First-principles data

Calculations on Mg<sub>6</sub>STe<sub>3</sub>Se<sub>2</sub> (space group C2/m, no. 12) with N12 yield a VRH shear modulus G of 37.87 GPa, a Hill-averaged Young's modulus of 92.21 GPa, a maximum zone-centre phonon frequency ω<sub>max</sub> of the modelled cell of 312.2 1/cm, a ΔE<sub>mix</sub> vs. C2/m Mg<sub>6</sub>SSe<sub>5</sub> and C2/m Mg<sub>6</sub>STe<sub>5</sub> of 19.10 meV atom⁻¹, a VRH Poisson's ratio of 0.218 and a longitudinal wave speed c<sub>L</sub> in a polycrystal of 4.837 km s⁻¹.